| Crystal | Case | Method | Remark | γ_surf (mean of both faces) [J/m2] | Energy with respect to the bulk monoclinic (P21/c) phase [meV per cation] | Relative energy of the parent bulk polymorph, referenced to bulk monoclinic P21/c [meV per cation] | abs. face-to-face vacuum-level offset [eV] |
|---|---|---|---|---|---|---|---|
| substrate-free ZrO2 film with a thickness of 4 cation layers, cut parallel to the (010) plane of the polar Pca21 crystal | polar c axis, optimized in-plane lattice constants, as-cut surface areas used, unpassivated | PBEsol on r2SCAN+rVV10 geometries | not checked against measurements | 1.67 | 748.8 | 52.3 | 0.00 |